{"compound": "monoclinic Ba(BrO₃)₂·H₂O", "space_group": "C2/c", "system": "(112̄)-oriented surface", "method": "r²SCAN", "surface formation energy [J/m^2]": 0.3}
{"compound": "trigonal Cu₂P₂Y", "space_group": "P3̄m1", "method": "r²SCAN", "exothermicity of reaction with solid S [eV per S atom]": 1.61, "first-step mass gain due to S uptake [%]": 17.3}